First-principles data

CaHf(BO3)2 (P63/m) | HSE06 | calculated smallest direct gap: 6.89 eV
NbS4 (I4/mcm) | HSEsol | calculated band-gap energy: 0.00 eV
LiAsF6 (R-3m) | r2SCAN | calculated smallest direct gap: 6.61 eV
MgV2O4 (P1) | r²SCAN+U | E_form: -2.66 eV/atom